First-principles data

Bi1 Sb1 Sc2 Te6 [No. 6], 2D sheet, 2-layer stack
functional: HSE06+D3
cleavage energy: 0.41 J/m2

Be1 Cd2 Hg1 Te4 [No. 121]
functional: rMS-RPBEl
hole mass (harmonic mean over directions): 0.183 m_e
energy of mixing from BeCd3Te4 and BeHg3Te4 in the I-42m structure: 1.706 meV/atom